Simulation summary

Compound & System & Method & Remark & Log10 of the reaction probability per collision from the gas (300 °C, if the layer doesn't block it) \\
\hline
the reaction HCHO* → HCO* + H* on Ru(0001) precovered with 1.3 dmbd per nm² & 1.59 nm² cell, dmbd: 2,3-dimethylbutadiene & harmonic transition-state theory on optB88-vdW//rev-vdW-DF2 & the same calculation in rev-vdW-DF2 missed its lab check on clean surfaces' barriers; any barrier to entering the layer is left out & 0.0 \\
reaction Ir(EtCp)(CO)2* → Ir(CO)2* + (EtCp)* on Ir(111) precovered with 1.9 (EtCp) per nm² & 1.61 nm² cell & harmonic transition-state theory on r2SCAN+rVV10//rev-vdW-DF2 & the same calculation in rev-vdW-DF2 missed its lab check on clean surfaces' barriers; the barrier may be too high, as the path starts above the reactants' lowest state; may be too fast, as any rise to the separated fragments isn't counted & 0.0 \\